With r2SCAN (CP2K, relaxed, arrangements: 3), we obtain for Si hopping along O-Si⁴⁺-O at a Si(001)/SiO2 interface, model A (around 29: Si-O-Si 148° and 165°) a defect formation energy E_form, taking the atom in crystalline silicon as the reference of 3.27 eV and a final-state energy relative to the initial state of the hop of 1.36 eV.